Computed values

PBE gives C15 W$_{2}$Zr ((001) biaxial strain, ε = -1.2%) (remark: without LO-TO splitting) a top zone-centre optical mode of 262 cm^-1.
MACE-MPA-0 (machine-learned potential) gives monoclinic Al$_{2}$GaBP$_{4}$ (#6) ((001) biaxial strain, ε = +1%) a total energy per atom referenced to zero strain of 1.368 meV/atom and a mean biaxial stress (tension positive) of 1.185 GPa.
PBEsol gives rhombohedral GaSc$_{3}$O$_{6}$ (#146) (with the lattice vectors of In$_{3}$GaO$_{6}$) a computed minimum vertical band gap of 4.105 eV.
LDA predicts that orthorhombic AlSc$_{2}$N$_{3}$ (#71) (remark: doubtful: it includes the strain energy of another functional's geometry) has a formation energy per atom of -1.95 eV/atom.